First-principles data

[HSE] orthorhombic SrCa2MoN4 (Pmn21): calculated E_g^dir = 3.736 eV
[PBEsol+D3] As2Se3 (C2/m): calculated E_g^dir = 0.593 eV; vs measured: As2Se3 (phase not stated): smallest direct gap 2.2 eV (single crystal, optical absorption and photoconduction)
[HSE] rhombohedral PbLaZnNbO6 (R3): calculated E_g^dir = 4.403 eV
[QSGW] monoclinic Al2Ti2O7 (C2/m): calculated E_g^dir = 6.641 eV